Simulation summary

[DFT-r2SCAN] bismuth manganese sulfide (Bi3MnS6) (space group P21/m): VBM-referenced center of mass of the occupied S 3p partial DOS = -2.49 eV
[r2SCAN+rVV10] rhombohedral Sb2Te3 (space group R-3m): VBM-referenced center of mass of the occupied Te 5p partial DOS = -2.92 eV
[r2SCAN+rVV10] CuInSTe (space group I212121): VBM-referenced center of mass of the occupied Te 5s partial DOS = -11.61 eV, number of 5p electrons per tellurium atom in filled states = 4.5, VBM-referenced center of mass of the occupied Te 5p partial DOS = -3.18 eV, number of 3p electrons per sulfur atom in filled states = 4.7, VBM-referenced center of mass of the occupied S 3p partial DOS = -4.16 eV
[r2SCAN+rVV10] Br5ClNbRb2 (space group I4mm): VBM-referenced center of mass of the occupied Cl 3p partial DOS = -4.00 eV
[r2SCAN+rVV10] cerium mercury bromide (CeHgBr6) (space group P-31m): VBM-referenced center of mass of the occupied Br 4p partial DOS = -1.29 eV
[DFT-r2SCAN] thallium cobalt vanadium sulfide (TlCoVS3) (space group P21/m): VBM-referenced center of mass of the occupied V 3d partial DOS = -2.10 eV, number of 3p electrons per sulfur atom in filled states = 4.7, VBM-referenced center of mass of the occupied S 3p partial DOS = -3.63 eV
[DFT-r2SCAN] yttrium palladium scandium selenide (YPdScSe3) (space group Cmcm): VBM-referenced center of mass of the occupied Se 4p partial DOS = -3.85 eV
[r2SCAN+rVV10] palladium tin sulfide (PdSnS4) (space group C2/m): VBM-referenced center of mass of the occupied S 3p partial DOS = -2.85 eV
[r2SCAN+U] CsCoPuCl6 (space group C2): VBM-referenced center of mass of the occupied Pu 5f partial DOS = -0.57 eV, number of 3p electrons per chlorine atom in filled states = 5.5, VBM-referenced center of mass of the occupied Cl 3p partial DOS = -2.79 eV
[r2SCAN+U+rVV10] thallium iron palladium bromide (TlFe2PdBr8) (space group Cm): VBM-referenced center of mass of the occupied Pd 4d partial DOS = -2.72 eV, number of 4p electrons per bromine atom in filled states = 5.4, VBM-referenced center of mass of the occupied Br 4p partial DOS = -2.51 eV
[r2SCAN+rVV10] Ag2HgGeTe3S (space group Cm): VBM-referenced center of mass of the occupied S 3p partial DOS = -3.39 eV
[r2SCAN+rVV10] cesium sodium zirconium telluride (CsNaZrTe3) (space group Cmcm): VBM-referenced center of mass of the occupied Te 5p partial DOS = -1.58 eV
[DFT-r2SCAN] GeS8V4 (space group I-4m2): VBM-referenced center of mass of the occupied S 3p partial DOS = -3.53 eV
[DFT-r2SCAN] magnesium indium chromium sulfide (MgInCrS4) (space group Imma): VBM-referenced center of mass of the occupied S 3p partial DOS = -2.33 eV
[r2SCAN+rVV10] Al2Se2Te2Zn (space group C2): VBM-referenced center of mass of the occupied Te 5p partial DOS = -2.20 eV, number of 4p electrons per selenium atom in filled states = 4.7, VBM-referenced center of mass of the occupied Se 4p partial DOS = -2.83 eV
[r2SCAN+rVV10] K6GeBr8 (space group R-3): VBM-referenced center of mass of the occupied Br 4p partial DOS = -1.39 eV
[r2SCAN+rVV10] rubidium cerium telluride (RbCeTe4) (space group P4/nbm): VBM-referenced center of mass of the occupied Te 5s partial DOS = -11.06 eV, number of 5p electrons per tellurium atom in filled states = 4.4, VBM-referenced center of mass of the occupied Te 5p partial DOS = -2.59 eV
[DFT-r2SCAN] manganese thorium selenide (MnThSe3) (space group Cmcm): VBM-referenced center of mass of the occupied Se 4p partial DOS = -2.72 eV
[r2SCAN+rVV10] potassium cerium silver selenide (K2CeAg2Se4) (space group C2/m): VBM-referenced center of mass of the occupied Ce 4f partial DOS = -1.08 eV, number of 4p electrons per selenium atom in filled states = 4.8, VBM-referenced center of mass of the occupied Se 4p partial DOS = -2.23 eV
[DFT-r2SCAN] gallium chromium sulfide (GaCr5S8) (space group Cm): VBM-referenced center of mass of the occupied S 3p partial DOS = -3.09 eV
[DFT-r2SCAN] thallium iron sulfide (TlFe2S2) (space group Cmcm): VBM-referenced center of mass of the occupied S 3p partial DOS = -4.75 eV
[r2SCAN+rVV10] cesium sodium americium bromide (Cs2NaAmBr6) (space group Fm-3m): VBM-referenced center of mass of the occupied Br 4p partial DOS = -2.04 eV
[r2SCAN+rVV10] barium indium selenide (Ba2InSe4) (space group P-1): VBM-referenced center of mass of the occupied Se 4p partial DOS = -1.77 eV
[r2SCAN+rVV10] BaGa2Sb2 (space group Pnma): VBM-referenced center of mass of the occupied Sb 5s partial DOS = -9.15 eV, number of 5p electrons per antimony atom in filled states = 3.8, VBM-referenced center of mass of the occupied Sb 5p partial DOS = -2.46 eV
[r2SCAN+rVV10] Ba3In2Sb4 (space group Pnnm): VBM-referenced center of mass of the occupied Sb 5s partial DOS = -8.71 eV, number of 5p electrons per antimony atom in filled states = 4.3, VBM-referenced center of mass of the occupied Sb 5p partial DOS = -1.71 eV
[r2SCAN+rVV10] rubidium lanthanum cadmium chloride (RbLaCdCl6) (space group P-31c): VBM-referenced center of mass of the occupied Cd 4d partial DOS = -6.06 eV, number of 3p electrons per chlorine atom in filled states = 5.6, VBM-referenced center of mass of the occupied Cl 3p partial DOS = -0.87 eV
[r2SCAN+rVV10] RbLiPbS2 (space group C2/m): VBM-referenced center of mass of the occupied S 3p partial DOS = -1.53 eV
[r2SCAN+rVV10] rubidium tin bromide (Rb3SnBr7) (space group Cm): VBM-referenced center of mass of the occupied Br 4p partial DOS = -1.36 eV
[r2SCAN+rVV10] RbS2SeTi (space group P-1): VBM-referenced center of mass of the occupied S 3p partial DOS = -2.43 eV
[r2SCAN+rVV10] rubidium calcium tin bromide (Rb2CaSnBr6) (space group P21/c): VBM-referenced center of mass of the occupied Br 4p partial DOS = -1.92 eV
[r2SCAN+U] Cs2LiNpCl6 (space group Fm-3m): VBM-referenced center of mass of the occupied Cl 3p partial DOS = -3.19 eV
[DFT-r2SCAN] GdHTe (space group P-6m2): VBM-referenced center of mass of the occupied Te 5s partial DOS = -10.57 eV, number of 5p electrons per tellurium atom in filled states = 4.4, VBM-referenced center of mass of the occupied Te 5p partial DOS = -2.05 eV